Calculated properties

According to optB88-vdW//rev-vdW-DF2, CH₃CH₂OH* → CH₃CHOH* + H* on Ir(111) precovered with 2.9 CH₂CHCH₂/nm² (simulation cell of 1.03 nm² in the surface plane) (remark: the same calculation in rev-vdW-DF2 missed its lab check on clean surfaces' barriers) has an activation energy (Ea) relative to the adsorbed reactant state of 1.02 eV and an activation energy of the reverse reaction from the separately adsorbed products of 1.10 eV.
At the r²SCAN+rVV10//rev-vdW-DF2 level, the reaction Al(N(CH3)2)(dmap)* → Al(dmap)* + N(CH3)2* on Al/Cu-terminated θ-CuAl2(101) (dmap: 1-dimethylamino-2-propoxide) (remark: the same calculation in rev-vdW-DF2 missed its lab check) shows an activation energy (Ea) relative to the adsorbed reactant state of 0.88 eV.
At the r²SCAN+rVV10//rev-vdW-DF2 level, the reaction Sc(Me-amd)Cp2* → ScCp2* + Me-amd* on Al/Sc-terminated Al3Sc(111) precovered with 6.9 H per nm² (2.03 nm² cell, Me-amd: N,N'-dimethylacetamidinate) (remark: the same calculation in rev-vdW-DF2 missed its lab check on clean surfaces' barriers; the search may have missed a lower arrangement of the layer; only an estimate, as no saddle converged; further bonds break past the saddle) shows an activation energy (Ea) relative to the adsorbed reactant state of 1.26 eV.
At the r²SCAN+rVV10//rev-vdW-DF2 level, SiI₃OC(CH₃)(CHC(CH₃)(O))(ads) → acac(ads) + SiI₃(ads) on CoSi₂(110) (Co/Si-terminated) (acac: acetylacetonate) (remark: the same calculation in rev-vdW-DF2 missed its lab check; a lower, chelated state may have been missed; a lower path, on which other bonds change too, may exist) shows an activation energy (Ea) relative to the adsorbed reactant state of 0.82 eV.